Within r²SCAN+rVV10, EuF8O2V2 (P-1) is found to have an electric field gradient (EFG) Vzz at vanadium nuclei of -0.89 ×10²¹ V/m², an EFG asymmetry parameter η at the V site of 0.93, a magnitude of CQ(V) of 1.12 MHz, a highest NQR transition frequency for V of 0.218 MHz, an electric field gradient (EFG) Vzz at oxygen nuclei of -1.47 ×10²¹ V/m² and an EFG asymmetry parameter η at the O site of 0.22.